Simulation summary

MACE-MPA-0 (machine-learned potential) run on cubic perovskite rubidium niobate finished: GH = 106.3 GPa, E_Hill = 261.5 GPa, stiffness matrix element C11 = 325.4 GPa, stiffness matrix element C12 = 79.53 GPa, stiffness matrix element C44 = 96.49 GPa, Hill-averaged Poisson ratio = 0.230
MACE-MPA-0 (machine-learned potential) run on Al7NiPt2Ru4 in #99 finished: GH = 93.61 GPa, E_Hill = 242.4 GPa, stiffness matrix element C11 = 303.2 GPa, stiffness matrix element C12 = 143.0 GPa, stiffness matrix element C13 = 141.2 GPa, stiffness matrix element C33 = 315.2 GPa
GFN1-xTB (tight binding) run on zinc-blende indium mononitride finished: GH = 30.84 GPa, E_Hill = 81.67 GPa, stiffness matrix element C11 = 110.4 GPa, stiffness matrix element C12 = 60.93 GPa, stiffness matrix element C44 = 35.72 GPa, Hill-averaged Poisson ratio = 0.324
PET-OMAD-S (machine-learned potential) run on As5B4Ga in #8 finished: GH = 84.55 GPa, E_Hill = 203.9 GPa, Hill-averaged Poisson ratio = 0.206, estimated Vickers hardness (empirical correlation) = 12.77 GPa, polycrystalline P-wave velocity = 6.526 km s⁻¹, aggregate shear-wave velocity VS = 3.972 km s⁻¹
LDA run on AsBr3Ca3 in #221, at the lattice parameters of Ca3AsCl3 finished: GH = 32.55 GPa, E_Hill = 82.68 GPa, stiffness matrix element C11 = 147.1 GPa, stiffness matrix element C12 = 16.34 GPa, stiffness matrix element C44 = 19.57 GPa
PBE run on cubic Li3Bi in Fm-3m finished: GH = 21.22 GPa, E_Hill = 51.18 GPa, stiffness matrix element C11 = 39.21 GPa, stiffness matrix element C12 = 23.91 GPa, stiffness matrix element C44 = 40.76 GPa
PET-MAD-S 1.6 (machine-learned potential) run on CN2TeZn6 in #31 finished: GH = 17.09 GPa, E_Hill = 41.18 GPa, Hill-averaged Poisson ratio = 0.205, polycrystalline P-wave velocity = 3.013 km s⁻¹, aggregate shear-wave velocity VS = 1.836 km s⁻¹, ΘD (elastic) = 228.9 K
PET-OMat-S (machine-learned potential) run on TiV3Co4Si4 in Pm finished: GH = 102.0 GPa, E_Hill = 260.7 GPa, Hill-averaged Poisson ratio = 0.278, polycrystalline P-wave velocity = 7.324 km s⁻¹, aggregate shear-wave velocity VS = 4.064 km s⁻¹, ΘD (elastic) = 583.9 K
PET-OMAD-S (machine-learned potential) run on C6Ta4WZr in #156 finished: GH = 157.6 GPa, E_Hill = 402.2 GPa, stiffness matrix element C11 = 499.6 GPa, stiffness matrix element C12 = 177.3 GPa, stiffness matrix element C13 = 223.8 GPa, stiffness matrix element C33 = 444.6 GPa
MACE-MPA-0 (machine-learned potential) run on CoAgSn2 in Pmn21 finished: GH = 18.94 GPa, E_Hill = 51.84 GPa
MACE-MPA-0 (machine-learned potential) run on RuCo2Si6 in P-3m1 finished: GH = 34.55 GPa, E_Hill = 97.18 GPa, stiffness matrix element C11 = 229.8 GPa, stiffness matrix element C12 = 141.3 GPa, stiffness matrix element C13 = 142.9 GPa, stiffness matrix element C33 = 246.9 GPa
PET-OMat-S (machine-learned potential) run on ScNbGe2 in Amm2 finished: GH = 35.91 GPa, E_Hill = 97.06 GPa, Hill-averaged Poisson ratio = 0.351, polycrystalline P-wave velocity = 4.928 km s⁻¹, aggregate shear-wave velocity VS = 2.359 km s⁻¹, ΘD (elastic) = 300.2 K
MACE-MPA-0 (machine-learned potential) run on CaCdFe5Zn5 in #156 finished: GH = 37.96 GPa, E_Hill = 97.65 GPa, stiffness matrix element C11 = 121.1 GPa, stiffness matrix element C12 = 50.85 GPa, stiffness matrix element C13 = 49.07 GPa, stiffness matrix element C33 = 147.3 GPa
PET-OMat-S (machine-learned potential) run on HfSi4VW2 in #25 finished: GH = 63.70 GPa, E_Hill = 170.5 GPa, Hill-averaged Poisson ratio = 0.339, polycrystalline P-wave velocity = 5.213 km s⁻¹, aggregate shear-wave velocity VS = 2.575 km s⁻¹, ΘD (elastic) = 346.5 K
SevenNet-l3i5 (machine-learned potential) run on AuIn3Ni2 in #66 finished: GH = 29.98 GPa, E_Hill = 81.79 GPa
PET-MAD-S 1.6 (machine-learned potential) run on ordered Cd0.75Zn0.25Se0.25Te0.75 in #160 finished: GH = 13.93 GPa, E_Hill = 37.58 GPa, stiffness matrix element C11 = 64.38 GPa, stiffness matrix element C12 = 30.20 GPa, stiffness matrix element C13 = 27.38 GPa, stiffness matrix element C33 = 75.10 GPa